compound & space group & functional & vibrational Helmholtz free energy at 50 K [meV atom⁻¹] & vibrational Helmholtz free energy at 100 K [meV atom⁻¹] & vibrational Helmholtz free energy at 200 K [meV atom⁻¹] & vibrational Helmholtz free energy at 298 K [meV atom⁻¹] & vibrational Helmholtz free energy at 600 K [meV atom⁻¹] & vibrational Helmholtz free energy at 1000 K [meV atom⁻¹] \\
\hline
rhombohedral Sn2(SO4)3 & No. 148 & r²SCAN+rVV10 & 92 & 90 & 80 & 64 & -16 & -174 \\
Ruddlesden-Popper Ba2ZrO4 & I4/mmm & DFT-r2SCAN & 46 & 43 & 28 & 3 & -112 & -322 \\
monoclinic CuFeAsO6 & No. 15 & r²SCAN+U & 77 & 76 & 69 & 57 & -17 & -168 \\
monoclinic C10H18N2O6Zn2 & No. 14 & r²SCAN+rVV10 & 216 & 216 & 211 & 203 & 161 & 69 \\